Calculated properties

formula & space group & theory & remark & result \\
\hline
Nb$_6$SnSb & #200 & DFT-r2SCAN & - & formation energy -0.30 eV per atom \\
orthorhombic BaPd (111)/cubic MgS (100) interface & - & r²SCAN+rVV10 with HSE06 band edges & this method failed a lab check: a barrier's change between two metals on one substrate & electron barrier 0.916 eV; hole barrier 2.92 eV \\
AlAs0.5625Sb0.4375/GaAs0.5625Sb0.4375 on InP(001) & - & HSE06 + spin-orbit coupling & - & electron barrier from the first layer into the second -0.377 eV; hole barrier from the first layer into the second -0.485 eV; theoretical first layer's gap 1.55 eV; theoretical second layer's gap 0.690 eV \\
La0.5Y0.5InO3/Sr0.5Pb0.5SnO3 on Sr0.5Pb0.5SnO3(001) & - & a dielectric-dependent hybrid + spin-orbit coupling & this method failed a lab check: barrier for electrons & electron barrier from the first layer into the second -1.21 eV \\
P63/mmc Tb(0001) on Ia-3 Pr2O3(110), fit 2 & - & r²SCAN+rVV10 & this method failed a lab check: work of separation & work of separation 1.77 J/m² \\
tetragonal Nb$_5$Se$_4$ (110)/monoclinic AlWO$_4$ (20-1) interface & - & r²SCAN+rVV10 with HSE06 band edges & this method failed a lab check: a barrier's change between two metals on one substrate & electron barrier 0.332 eV; hole barrier 2.00 eV \\
AlSb$_{0.1875}$As$_{0.8125}$–Ga$_{0.6875}$In$_{0.3125}$As heterointerface on a (001) In$_{0.75}$Ga$_{0.25}$P substrate & - & HSE06 + spin-orbit coupling & - & electron barrier from the first layer into the second -0.543 eV; hole barrier from the first layer into the second -0.198 eV; theoretical first layer's gap 1.53 eV; theoretical second layer's gap 0.787 eV \\
B solute in Pt at 700 K & - & DFT-r2SCAN & - & segregation energy at the deepest site -1.16 eV; volume added per dissolved atom 9.26 Å³ \\
Ga0.8125Al0.1875N–Ga0.875Al0.125N heterointerface on a (10−10) Ga0.8125Al0.1875N substrate & - & HSE06 + spin-orbit coupling & this method failed a lab check: barrier for holes & hole barrier from the first layer into the second -0.0265 eV \\
tetragonal LaOCl (001) on cubic InP (100) & - & r²SCAN+rVV10 & - & work of separation 0.619 J/m²; shortest distance across 2.82 Å; interface dipole 0.126 eV \\
MgBr2 on MoSTe & - & r²SCAN+rVV10 with HSE06 band edges & - & electron barrier from the lower sheet into the upper 1.07 eV \\
cubic RuAl (110) on orthorhombic MoO$_3$ (100) & - & r²SCAN+rVV10 & this method failed a lab check: work of separation & work of separation 1.39 J/m² \\
bcc Mo (100) on rhombohedral B (01-12) & - & r²SCAN+rVV10 & - & shortest distance across 2.06 Å; interface dipole -0.735 eV \\
cubic CoSi$_2$ (111) on monoclinic HfO$_2$ (10-1) & - & r²SCAN+rVV10 & this method failed a lab check: work of separation & work of separation 1.43 J/m² \\
SrZrO3/BaHf0.75Sn0.25O3 on BaHf0.75Sn0.25O3(001) & - & a dielectric-dependent hybrid + spin-orbit coupling & - & hole barrier from the first layer into the second -0.0965 eV; theoretical first layer's gap 5.87 eV; theoretical second layer's gap 5.99 eV \\
hexagonal BaAg$_5$ (10-10) on tetragonal BaTiO$_3$ (210) & - & r²SCAN+rVV10 & this method failed a lab check: work of separation & work of separation 1.24 J/m² \\
SiC (110) (F-43m) on cubic NaBr (100) & - & r²SCAN+rVV10 & - & work of separation 0.353 J/m²; shortest distance across 2.53 Å; interface dipole 1.13 eV \\
β-W (100) on cubic Laves phase ScNi$_2$ (100) & - & r²SCAN+rVV10 & - & work of separation 5.62 J/m²; shortest distance across 2.46 Å; contact potential -0.0703 eV \\
monoclinic HfS$_3$ (001) on chalcopyrite AgGaTe$_2$ (110) & - & r²SCAN+rVV10 & - & work of separation 0.214 J/m²; shortest distance across 3.59 Å; interface dipole -0.0353 eV \\
bcc Mo (110) on trigonal Ag$_2$F (01-11) & - & r²SCAN+rVV10 & - & work of separation 2.46 J/m²; shortest distance across 2.16 Å; contact potential -0.0837 eV \\
marcasite-type OsSb$_2$ (101) on tetragonal SnO$_2$ (100), lattice match 2 & - & r²SCAN+rVV10 & - & work of separation 1.33 J/m²; shortest distance across 2.01 Å; interface dipole -0.867 eV \\
CuPd (110)/corundum-structured Al$_2$O$_3$ (11−20) & - & r²SCAN+rVV10 with HSE06 band edges & - & electron barrier 3.49 eV \\
Zr$_2$TaTe$_6$ & #12 & DFT-r2SCAN & - & bulk modulus 21 GPa \\
perovskite YCrO$_3$ (110) on rhombohedral Al$_2$O$_3$ (01-12) & - & r²SCAN+rVV10 & - & work of separation 2.16 J/m²; shortest distance across 1.77 Å; interface dipole -0.692 eV \\